HfZr3N4 (Cmmm, #65), +1.12% [100]/[001] shear strain by DFT (r2SCAN) → D(E) averaged from about 0.2 eV below to about 0.2 eV above EF 0.325 states/eV per atom, strain energy Es 1.058 meV atom⁻¹, shearing stress (τ) 2.541 GPa
tetrataenite (NiFe), +1.5% (001) biaxial strain, out-of-plane dimension fixed by AM05 → D(E) averaged from about 0.2 eV below to about 0.2 eV above EF 0.661 states/eV per atom, mean carrier speed at the Fermi energy 4.480 10⁵ m/s, spin polarization near EF -49.00 %, largest local magnetic moment (spin contribution) 2.626 μ_B [observed: unstrained Fe0.5Ni0.5 (alloy, Fm-3m): ordered moment = 2.54 μB (single crystal, for Fe, 300 K, disordered, neutron scattering)]
Mo2S3 (P21/m, #11), +2.4% (100) biaxial strain, out-of-plane dimension fixed by GFN1-xTB (tight binding) (remark: doubtful: it relaxed to a cell whose proportions differ from the given one's by over 8%) → D(E) averaged from about 0.2 eV below to about 0.2 eV above EF 0.207 states/eV per atom, strain energy Es 9.686 meV atom⁻¹, average in-plane normal stress (+ tensile, − compressive) 3.254 GPa
fcc NiH by DFT-PBE (remark: doubtful) → D(E) averaged from about 0.2 eV below to about 0.2 eV above EF 0.397 states/eV per atom
PbInNH2 (P-6m2, #187), in the CaInNH2 lattice by DFT-PBE (remark: doubtful) → D(E) averaged from about 0.2 eV below to about 0.2 eV above EF 0.106 states/eV per atom
TiPdGe2 (Pmn21, #31), +1.12% [001]/[100] shear strain by DFT-PBE → D(E) averaged from about 0.2 eV below to about 0.2 eV above EF 0.346 states/eV per atom
MoS2, two-dimensional crystal by DFT-PBEsol → D(E) averaged from about 0.2 eV below to about 0.2 eV above EF 0.421 states/eV per atom, average in-plane Young's modulus of the sheet 106.0 N/m
MgAl (R-3m, #166), ε = -3% along [1-100], all other strain components zero by DFT-PBEsol → D(E) averaged from about 0.2 eV below to about 0.2 eV above EF 0.422 states/eV per atom, mean carrier speed at the Fermi energy 11.41 10⁵ m/s, strain energy Es 5.405 meV atom⁻¹, axial stress under uniaxial loading (tensile positive) -3.167 GPa
B1 InN by WC → D(E) averaged from about 0.2 eV below to about 0.2 eV above EF 0.029 states/eV per atom, shear modulus (VRH average) 103.6 GPa, E_Hill 260.2 GPa, C11 283.5 GPa, C12 124.7 GPa, C44 123.8 GPa
LuRu3Si2 (P6/mmm) by rVV10 (remark: doubtful) → D(E) averaged from about 0.2 eV below to about 0.2 eV above EF 0.791 states/eV per atom
Cu3Al (Pmmm, #47) by DFT-PBEsol → D(E) averaged from about 0.2 eV below to about 0.2 eV above EF 0.283 states/eV per atom, mean carrier speed at the Fermi energy 10.15 10⁵ m/s
SrPt2 (Fd-3m) by DFT (r2SCAN) → D(E) averaged from about 0.2 eV below to about 0.2 eV above EF 0.611 states/eV per atom, shear modulus (VRH average) 53.66 GPa, E_Hill 141.2 GPa, C11 186.3 GPa, C12 98.74 GPa, C44 61.49 GPa
Os2N3F3 (C2, #5) by rev-vdW-DF2 → D(E) averaged from about 0.2 eV below to about 0.2 eV above EF 0.292 states/eV per atom
Zr2NbN3 (Immm, #71) by optB88-vdW → D(E) averaged from about 0.2 eV below to about 0.2 eV above EF 0.359 states/eV per atom
Sr2RuNbO6 (P4/mmm, #123) by DFT (r2SCAN) → D(E) averaged from about 0.2 eV below to about 0.2 eV above EF 0.191 states/eV per atom, largest local magnetic moment (spin contribution) 0.934 μ_B
Ni3In3Sn2 (Pm, #6), in the Ni3Ag3Sn2 lattice by SCAN → D(E) averaged from about 0.2 eV below to about 0.2 eV above EF 0.424 states/eV per atom
LiNbNCl (P-6m2, #187) by DFT (LDA) → D(E) averaged from about 0.2 eV below to about 0.2 eV above EF 0.553 states/eV per atom
V2W3C2N3 (Pm, #6), (001) biaxial strain, ε = -1.5% by DFT (LDA) → D(E) averaged from about 0.2 eV below to about 0.2 eV above EF 0.184 states/eV per atom, average in-plane normal stress (+ tensile, − compressive) -14.79 GPa
ZrSSe (R3m, #160) by TPSS (remark: doubtful) → D(E) averaged from about 0.2 eV below to about 0.2 eV above EF 0.156 states/eV per atom
GePb2C2Sn (Imm2, #44) by DFT (r2SCAN) → D(E) averaged from about 0.2 eV below to about 0.2 eV above EF 0.090 states/eV per atom
RuNi (P4/mmm), on the lattice of RuIr by MS2 → D(E) averaged from about 0.2 eV below to about 0.2 eV above EF 1.457 states/eV per atom, mean carrier speed at the Fermi energy 3.114 10⁵ m/s, spin polarization near EF 10.41 %, largest local magnetic moment (spin contribution) 0.677 μ_B
Ga4N2PAs (Imm2, #44) by DFT (LDA) (remark: doubtful) → D(E) averaged from about 0.2 eV below to about 0.2 eV above EF 0.112 states/eV per atom
Ti4HCl (P2/m) by DFT-PBE → D(E) averaged from about 0.2 eV below to about 0.2 eV above EF 0.947 states/eV per atom
CoPdNi2Ge4 (Pm, #6), +1.5% [100] uniaxial strain by optB86b-vdW → D(E) averaged from about 0.2 eV below to about 0.2 eV above EF 0.306 states/eV per atom